First-principles data

Ni₃AgAl₄ in #65, +0.75% equibiaxial strain in (001) by PBEsol (remark: doubtful) => E(ε) − E(0) 0.786 meV atom⁻¹